First-principles data

Task: estimate the ωB97X-D3(BJ) result for the product complex of the gas-phase protolysis Sc(Me-amd)Cp2 + HCl → Sc(Me-amd)CpCl + CpH (singlet; Me-amd: N,N'-dimethylacetamidinate).
Answer: entropy difference ΔS vs. free reactants (298 K, 1 bar) -137.1 J/(mol K) and net charge of the first reactant fragment from Hirshfeld population analysis 0.26 e

Task: estimate the ωB97X-D3(BJ) result for an intermediate of the gas-phase oxidative addition TaHCp2 + SiH4 → TaH2(SiH3)Cp2 (triplet state, old and new bonds both present).
Answer: entropy difference ΔS vs. free reactants (298 K, 1 bar) -135.3 J/(mol K), r_H–Si (extra reactant–reactant bond) 1.76 Å, order of the additional hydrogen-silicon bond between the two reacting species from Mayer analysis 0.40, net charge of the first reactant fragment from Hirshfeld population analysis 0.19 e and α minus β electron population on the first reactant's atoms 1.78

Q: What does ωB97X-D3(BJ) give for the pre-reactive complex of the abstraction Ga(C$_{2}$H$_{5}$)$_{3}$ + NH$_{2}$ → Ga(C$_{2}$H$_{4}$)(C$_{2}$H$_{5}$)$_{2}$ + NH$_{3}$ in the gas phase (S = 1/2)?
A: The entropy difference ΔS vs. free reactants (298 K, 1 bar) is -125.9 J/(mol K), the r_Ga–N (extra reactant–reactant bond) is 1.84 Å, the order of the additional gallium-nitrogen bond between the two reacting species from Mayer analysis is 1.13, the net charge of the first reactant fragment from Hirshfeld population analysis is 0.22 e and the α minus β electron population on the first reactant's atoms is 0.95.

Q: What does ωB97X-D3(BJ) give for an intermediate of the gas-phase ligand exchange ScCp2Cl + Al(CH3)3 → Sc(CH3)Cp2 + Al(CH3)2Cl (singlet state, after bond formation but before bond cleavage)?
A: The entropy difference ΔS vs. free reactants (298 K, 1 bar) is -214.7 J/(mol K) and the net charge of the first reactant fragment from Hirshfeld population analysis is 0.13 e.

Task: estimate the ωB97X-D3(BJ) result for the product complex of the gas-phase reaction Al(CH3CH(CH3)O)(CH3)2 + SiF(OSiH3)3 → Al(CH3CH(CH3)O)(CH3)F + Si(CH3)(OSiH3)3 (singlet; second reactant: a molecular model of a fluoride; surface modeled: silica).
Answer: entropy difference ΔS vs. free reactants (298 K, 1 bar) -238.9 J/(mol K), r_Al–O (extra reactant–reactant bond) 1.86 Å, order of the additional aluminum-oxygen bond between the two reacting species from Mayer analysis 0.62, r_O–Si (extra reactant–reactant bond) 1.97 Å, order of the additional oxygen-silicon bond between the two reacting species from Mayer analysis 0.52 and net charge of the first reactant fragment from Hirshfeld population analysis 0.28 e

Q: What does ωB97X-D3(BJ) give for the reactant complex of the gas-phase ligand exchange Rh(hfac)(CO)2 + AlH(CH3)2 → RhH(CO)2 + Al(hfac)(CH3)2 (singlet; hfac: hexafluoroacetylacetonate)?
A: The entropy difference ΔS vs. free reactants (298 K, 1 bar) is -185.3 J/(mol K), the r_Rh–Al (extra reactant–reactant bond) is 2.47 Å, the order of the additional rhodium-aluminum bond between the two reacting species from Mayer analysis is 0.49, the r_Rh–C (extra reactant–reactant bond) is 2.08 Å, the order of the additional rhodium-carbon bond between the two reacting species from Mayer analysis is 0.93 and the net charge of the first reactant fragment from Hirshfeld population analysis is 0.13 e.

Task: estimate the ωB97X-D3(BJ) result for the post-reaction complex for the gas-phase ligand metathesis TaBr$_{5}$ + GeH$_{4}$ → TaHBr$_{4}$ + GeH$_{3}$Br (in the singlet electronic state).
Answer: entropy difference ΔS vs. free reactants (298 K, 1 bar) -132.9 J/(mol K) and net charge of the first reactant fragment from Hirshfeld population analysis -0.11 e

Task: estimate the ωB97X-D3(BJ) (ωB97X-V for some structures) result for the reactant complex of the gas-phase addition MoO2(acac)2 + BCl3 → MoO(BCl2O)(acac)2Cl (singlet; acac: acetylacetonate).
Answer: entropy difference ΔS vs. free reactants (298 K, 1 bar) -187.6 J/(mol K)

Q: What does ωB97X-D3(BJ) give for the product complex of the gas-phase abstraction MoCp2Cl2 + H → MoCp2Cl + HCl (S = 1/2)?
A: The entropy difference ΔS vs. free reactants (298 K, 1 bar) is -84.6 J/(mol K), the net charge of the first reactant fragment from Hirshfeld population analysis is -0.10 e and the α minus β electron population on the first reactant's atoms is 1.00.

Q: What does ωB97X-D3(BJ) give for the precursor complex for gas-phase conversion of WF$_{6}$ and Si(NH$_{2}$)(OSiH$_{3}$)$_{3}$ into W(NH$_{2}$)F$_{5}$ and SiF(OSiH$_{3}$)$_{3}$ (singlet; second reactant: a molecular model of an amino group on oxide; surface modeled: silicon oxynitride)?
A: The entropy difference ΔS vs. free reactants (298 K, 1 bar) is -197.4 J/(mol K) and the net charge of the first reactant fragment from Hirshfeld population analysis is -0.18 e.

Task: estimate the ωB97X-D3(BJ) result for the reactant complex of the gas-phase oxidative addition Rh(C2H4)Cp + SiHCl3 → RhH(SiCl3)(C2H4)Cp (in the singlet electronic state).
Answer: entropy difference ΔS vs. free reactants (298 K, 1 bar) -170.2 J/(mol K), r_Rh–Cl (extra reactant–reactant bond) 2.43 Å, order of the additional rhodium-chlorine bond between the two reacting species from Mayer analysis 0.37 and net charge of the first reactant fragment from Hirshfeld population analysis -0.07 e

Task: estimate the ωB97X-D3(BJ) result for the reactant complex of the gas-phase protolysis WHCp2(OH) + H2O → WCp2(OH)2 + H2 (in the singlet electronic state).
Answer: entropy difference ΔS vs. free reactants (298 K, 1 bar) -125.3 J/(mol K) and net charge of the first reactant fragment from Hirshfeld population analysis 0.11 e

Q: What does ωB97X-D3(BJ) give for the entrance complex for the Al(CH$_{3}$CH)(C$_{2}$H$_{5}$)$_{2}$ + HF abstraction channel of the gas-phase F + Al(C$_{2}$H$_{5}$)$_{3}$ reaction (S = 1/2)?
A: The entropy difference ΔS vs. free reactants (298 K, 1 bar) is -114.7 J/(mol K), the r_Al–F (extra reactant–reactant bond) is 1.68 Å, the order of the additional aluminum-fluorine bond between the two reacting species from Mayer analysis is 1.03, the net charge of the first reactant fragment from Hirshfeld population analysis is 0.33 e and the α minus β electron population on the first reactant's atoms is 0.98.

Task: estimate the ωB97X-D3(BJ) result for the reactant complex of the gas-phase ligand exchange Rh(CH2CHCH2)3 + Al(N(CH3)2)3 → Rh(CH2CHCH2)2(N(CH3)2) + Al(CH2CHCH2)(N(CH3)2)2 (in the singlet electronic state).
Answer: entropy difference ΔS vs. free reactants (298 K, 1 bar) -186.7 J/(mol K) and net charge of the first reactant fragment from Hirshfeld population analysis 0.00 e

Q: What does ωB97X-D3(BJ) give for the reactant complex of the gas-phase ligand exchange Ni(CH2CHCH2)Cp + Ga(CH3)3 → Ni(CH3)Cp + Ga(CH2CHCH2)(CH3)2 (in the singlet electronic state)?
A: The entropy difference ΔS vs. free reactants (298 K, 1 bar) is -182.8 J/(mol K) and the net charge of the first reactant fragment from Hirshfeld population analysis is 0.11 e.

Task: estimate the ωB97X-D3(BJ) result for the product complex of the gas-phase silylation Ir(cod)Cp + SiH4 → Ir(SiH3)(cod) + CpH (singlet; cod: 1,5-cyclooctadiene).
Answer: entropy difference ΔS vs. free reactants (298 K, 1 bar) -167.0 J/(mol K) and net charge of the first reactant fragment from Hirshfeld population analysis 0.12 e

Task: estimate the ωB97X-D3(BJ) result for an intermediate of the gas-phase ligand exchange Rh(EtCp)(CO)2 + AlH3 → RhH(CO)2 + AlH2(EtCp) (singlet, with both the old and the new bonds).
Answer: entropy difference ΔS vs. free reactants (298 K, 1 bar) -149.8 J/(mol K), r_Rh–Al (extra reactant–reactant bond) 2.67 Å, order of the additional rhodium-aluminum bond between the two reacting species from Mayer analysis 0.34 and net charge of the first reactant fragment from Hirshfeld population analysis 0.15 e

Task: estimate the ωB97X-D3(BJ) result for the product complex of the gas-phase protolysis Al(CH3CH(CH3)O)(CH3)2 + CH3C(O)OH → Al(CH3C(O)O)(CH3)2 + CH3CH(CH3)OH (in the singlet electronic state).
Answer: entropy difference ΔS vs. free reactants (298 K, 1 bar) -200.7 J/(mol K) and net charge of the first reactant fragment from Hirshfeld population analysis 0.08 e

Q: What does ωB97X-D3(BJ) give for an intermediate of the gas-phase ligand exchange Pt(CH3)3Cp + AlCl3 → Pt(CH3)3Cl + AlCpCl2 (singlet state, after bond formation but before bond cleavage)?
A: The entropy difference ΔS vs. free reactants (298 K, 1 bar) is -197.0 J/(mol K), the r_Pt–Cl (extra reactant–reactant bond) is 2.60 Å, the order of the additional platinum-chlorine bond between the two reacting species from Mayer analysis is 0.26 and the net charge of the first reactant fragment from Hirshfeld population analysis is 0.17 e.

Q: What does ωB97X-D3(BJ) give for the reactant complex of the gas-phase oxygen transfer Ir(EtCp)(CO) + N2O → IrO(EtCp)(CO) + N2 (triplet multiplicity)?
A: The entropy difference ΔS vs. free reactants (298 K, 1 bar) is -158.1 J/(mol K), the r_Ir–N (extra reactant–reactant bond) is 2.05 Å, the order of the additional iridium-nitrogen bond between the two reacting species from Mayer analysis is 0.65, the net charge of the first reactant fragment from Hirshfeld population analysis is 0.35 e and the α minus β electron population on the first reactant's atoms is 1.07.

Task: estimate the ωB97X-D3(BJ) result for the reactant complex of the gas-phase protolysis Ru(acac)2(CO)2 + CH3CH(CH3)OH → Ru(CH3CH(CH3)O)(acac)(CO)2 + Hacac (singlet; Hacac: acetylacetone (enol), acac: acetylacetonate).
Answer: entropy difference ΔS vs. free reactants (298 K, 1 bar) -177.6 J/(mol K) and net charge of the first reactant fragment from Hirshfeld population analysis 0.05 e

Task: estimate the ωB97X-D3(BJ) (ωB97X-V for some structures) result for the product complex of the gas-phase silylation Ni(dmap)2 + Si2H6 → Ni(SiH3)(dmap) + SiH3OCH(CH2N(CH3)2)(CH3) (singlet; dmap: 1-dimethylamino-2-propoxide) (remark: spin-contaminated).
Answer: entropy difference ΔS vs. free reactants (298 K, 1 bar) -184.4 J/(mol K)

Task: estimate the ωB97X-D3(BJ) result for the reactant complex (RC) for the ligand-exchange reaction RhHCl$_{2}$ + AlH$_{3}$ → RhH$_{2}$Cl + AlH$_{2}$Cl in the gas phase (triplet multiplicity).
Answer: entropy difference ΔS vs. free reactants (298 K, 1 bar) -144.9 J/(mol K), r_Rh–Al (extra reactant–reactant bond) 2.51 Å, order of the additional rhodium-aluminum bond between the two reacting species from Mayer analysis 0.57, r_H–Al (extra reactant–reactant bond) 2.09 Å, order of the additional hydrogen-aluminum bond between the two reacting species from Mayer analysis 0.15 and net charge of the first reactant fragment from Hirshfeld population analysis -0.02 e

Task: estimate the ωB97X-D3(BJ) result for a protonolysis intermediate (Pt(OH)F$_{5}$ + H$_{2}$O → Pt(OH)$_{2}$F$_{4}$ + HF, gas phase) (triplet, whose only reacting bonds are the old Pt-F and the new H-F).
Answer: entropy difference ΔS vs. free reactants (298 K, 1 bar) -112.9 J/(mol K), net charge of the first reactant fragment from Hirshfeld population analysis -0.18 e and α minus β electron population on the first reactant's atoms 1.00

Q: What does ωB97X-D3(BJ) give for the reactant complex of the gas-phase ligand exchange Hf(N(CH3)2)3Cp + AlH3 → HfH(N(CH3)2)3 + AlH2Cp (in the singlet electronic state)?
A: The entropy difference ΔS vs. free reactants (298 K, 1 bar) is -191.4 J/(mol K), the r_Hf–Al (extra reactant–reactant bond) is 3.03 Å, the order of the additional hafnium-aluminum bond between the two reacting species from Mayer analysis is 0.21, the r_N–Al (extra reactant–reactant bond) is 1.92 Å, the order of the additional nitrogen-aluminum bond between the two reacting species from Mayer analysis is 0.66 and the net charge of the first reactant fragment from Hirshfeld population analysis is 0.17 e.